Task: estimate the r²SCAN result for CrAl2H6 (space group Fm-3m).
Answer: calculated E$_g$^dir 1.17 eV

Task: estimate the HSE06 result for the copper mercury gallium telluride CuHg$_2$GaTe$_4$ (space group I$\bar{4}$2m).
Answer: calculated E$_g$^dir 0.59 eV

Q: What does HSE06 give for Na2PdTe (space group P-3m1)?
A: The calculated E$_g$^dir is 1.12 eV.

Task: estimate the HSE06 result for Ba2TeSe3 (space group P21).
Answer: calculated E$_g$^dir 1.45 eV